First-principles data

ωB97M-V//ωB97X-D3(BJ) predicts that the gas-phase dissociative ionization e⁻ + Si(iPr)Cl3 → Si(iPr)Cl2 + Cl⁺ + 2 e⁻ (remark: not checked against measurements) has a thermochemical threshold energy at 0 K of 17.87 eV.
PBE0-D3(BJ)//ωB97X-D3(BJ) predicts that the gas-phase dissociative electron attachment e⁻ + α-terpinene → C10H15 (SMILES C[C](C)C1=CC=C(C)CC1) + H⁻ (parent molecule: 1-isopropyl-4-methyl-1,3-cyclohexadiene) (remark: not checked against measurements) has a thermochemical threshold energy at 0 K of 2.45 eV.